First-principles data

compound	symmetry	system	theory	surface energy of the easiest face's energetically favored termination at the upper limit of the N chemical potential [J/m2]	Φ (lowest-energy face, lowest-energy termination, N-rich limit) [eV]
tetragonal YZr$_{2}$N$_{3}$	#139	rich: N	PBEsol	1.17	1.55
rhombohedral Sc$_{5}$Zr$_{3}$N$_{8}$	#166	rich: N	r2SCAN	1.49	1.96
tetragonal Zr$_{2}$MoN$_{2}$	#129	rich: N	r2SCAN	1.39	1.54